Calculated properties

We ran r²SCAN on the Σ7 (111) twist grain boundary in fluorite CoSi2 (remark: not checked against measurements) and found that its Griffith work of fracture of the perfect crystal on the boundary planes is 3.34 J/m2.

When the reaction IrCl₃* + B* → IrCl₂* + BCl* on the Ir(111) surface is calculated with r2SCAN+rVV10//rev-vdW-DF2 (remark: this method puts whole depositions too far uphill; a bond is so stretched that an adsorbate may be little more than its pieces), the reaction energy at infinite separation of the adsorbed species is -0.80 eV.